compound, space group, system, theory, remark, calculated energy band gap [eV], experiment
Ni5Fe3, No. 65, -, optB88-vdW, -, 0.0, -
CuC3NH4I, No. 2, -, HISS, -, 2.5, -
(010) alpha-ruthenium tetraphosphide surface, -, 4.7 Å slab, evGW0@PBEsol, -, 0.9, "bulk RuP4 (r, CdP4 type, P21/c): band gap = 0.38 eV (powder, 300 to 500 K, thermal gap, twice the resistivity activation energy, resistivity vs temperature)"
KCuSi2, P4/mmm, -, hybrid DFT (HSE06), -, 0.9, -
(010) Zn5SSe2Te2 surface, No. 8, 6.1 Å slab, HISS, "doubtful: the step to a band edge, which was taken from another method's bands, may not hold here", 3.0, -
Rh2Pt7, P-31m, -, hybrid DFT (HSE06), -, 0.0, -
(001) In2Ag2Au3 surface, No. 2, 13.2 Å slab, WC, -, 0.0, -
Cs2PbCl2IBr, Fmm2, -, LAK, -, 3.2, -
(110) BiCa surface, No. 123, 10.5 Å slab, r2SCAN+D3(BJ), -, 0.0, -
Cd2ZnSeTe2, I-4m2, "(100) surface, 6.6 Å film", hybrid DFT (HSE06), -, 2.2, -
(100) SrO3 surface, No. 41, 17.6 Å slab, r2SCAN+D3(BJ), -, 2.8, -
Al2NiIr2Ru3, -, "(110) film, ~8 Å thick, indexed on the ordered crystal's axes, outermost Al replaced by Ti", DFT (r2SCAN), -, 0.0, -